First-principles data

Compound, Space group, System, Theory, Remark, Result
"(100) silicon substrate, originally bare with buckled dimers in a p(2×2) pattern, that has taken up 0.8 × 10¹⁴ HF/cm²", -, "recoil ejection of F from the surface, primary knock-on atom F in the topmost position, 1 F–Si bond to the slab, directed along the normal toward vacuum, 1.18 nm² cell, 0 K", r²SCAN, this method missed its lab check on differences between elements' cohesive energies, frozen-atom removal energy (to take neutral F far away with every atom frozen) 5.79 eV
cubic Pt, Fm-3m, "free-standing [100] NW (diameter 1.25 nm), 32-atom repeat unit", PBEsol + non-self-consistent spin-orbit coupling, -, density of states at the Fermi level 1.77 states/(eV atom)
substitutional N at the O site in a-InGaZnO with In:Ga:Zn = 1:2:1, -, -, HISS, "a learned potential made the glass; not checked against measurements, and a related check on crystals missed; a single hole may be bound too weakly", standard deviation over sites of the effective correlation energy U 0.94 eV
gas-phase dissociative electron attachment e⁻ + HfCl3(acac) → HfCl2(acac)⁻ + Cl, -, acac: acetylacetonato, ωB97M-V//ωB97X-D3(BJ), not checked against measurements; a ground state's spin is unsure, thermochemical threshold energy at 0 K 3.64 eV
amorphous indium gallium zinc oxide with an atomic ratio of In:Ga:Zn = 2:1:1, -, "O atom (neighbours Ga at 1.89 Å (which has 4 O), In at 2.11 Å (6 O), Zn at 2.14 Å (4 O), In at 2.25 Å (6 O); 3.95 Å from the defect) at an O vacancy (charge +2; the missing O was bonded to 2 In, 1 Ga and 1 Zn; nearest metals Zn at 2.2 Å, Ga at 2.4 Å, In at 2.4 Å, In at 2.6 Å and Zn at 3.5 Å)", r²SCAN, such values missed their lab check; a learned potential made the glass, quadrupole coupling C_Q of ¹⁷O -2.56 MHz; field-gradient asymmetry η 0.68
unpassivated Mo(110) surface, -, "reaction H2O → OH* + H* (dissociative adsorption), surface supercell of 1.12 nm²", r2SCAN+rVV10, this method missed its lab check on barriers, activation barrier (from the adsorbed state) 0.37 eV; transition-state energy (relative to the separated reactants) -0.43 eV; reverse barrier 1.93 eV
"3-hexyne adsorbed on hydroxylated monoclinic HfO2(-111), with 2.3 terminal OH and 2.3 bridging OH per nm²", -, "coverage 0.76 per nm², intact", r2SCAN+rVV10, -, shortest bond from adsorbate H to surface Hf 2.76 Å
gas-phase reaction HfCl3(OEt) → HfHCl3 + MeCHO, -, -, transition-state theory on r2SCAN-D4//PBE0-D3(BJ), not checked against measurements; the saddle lies below the separated products, log10 of the high-pressure rate constant in s⁻¹ (200 °C) -11.5; log10 of the high-pressure rate constant in s⁻¹ (300 °C) -6.4; log10 of the high-pressure rate constant in s⁻¹ (400 °C) -3.4